According to HSE12s, the (111) facet of cubic H6Na2Pd (Fm-3m, no. 225) (12.5 Å film) has an electron affinity of 2.3 eV.

At the GAM level, an isolated sheet of monoclinic S3SeSnTi (Cm, no. 8) (1 layer) (remark: doubtful) shows an electron affinity of 6.2 eV.

According to r2SCAN+D3(BJ), the (100) facet of orthorhombic CeO4Sr2 (Pbam, no. 55) (15.2 Å film) has an electron affinity of 2.8 eV.

According to r2SCAN+D3(BJ), the (11-20) surface of MgHg3ZnTe5 (R3m) (6.8 Å film) has an electron affinity of 3.9 eV.

According to PBEsol, the (100) facet of tetragonal Cs2O4U (I4/mmm, no. 139) (10.9 Å film) has an electron affinity of 2.4 eV.

At the HSE06 level, the (001) facet of monoclinic O4TaV (P2_1/c, no. 14) (10.0 Å film) shows an electron affinity of 3.6 eV.

According to r2SCAN, the (10-10) facet of hexagonal GeSn (P6_3mc, no. 186) (7.5 Å film, hydrogen-capped) has an electron affinity of 3.7 eV.

At the HSE06 level, an isolated sheet of orthorhombic Cl2MoO2 (Pmc2_1, no. 26) (1 layer) shows an electron affinity of 5.7 eV.

At the mTASK level, the (010) facet of triclinic LiC2HO2 (P-1, no. 2) (9.4 Å film) shows an electron affinity of 2.0 eV.

At the SCAN+rVV10 level, an isolated sheet of monoclinic GeSSnTe (Pm, no. 6) (1 layer) (remark: doubtful) shows an electron affinity of 4.4 eV.

According to r2SCAN+D3(BJ)-ATM, the (010) facet of wolframite-type NbO4Sc (17.0 Å film) has an electron affinity of 3.3 eV.

According to r2SCAN+D3(BJ), the (001) facet of cubic Ca2HN (Fd-3m, no. 227) (12.5 Å film) has an electron affinity of 1.3 eV.